crystal & space group & system & functional & formation enthalpy [eV] \\
\hline
Cu2Ru3TaTi4 & Cm & neutral copper-site vacancy (VCu) (14-fold site), 30-atom simulation cell, with respect to the elemental phases & PET-OMat-S (machine-learned potential) & 0.82 \\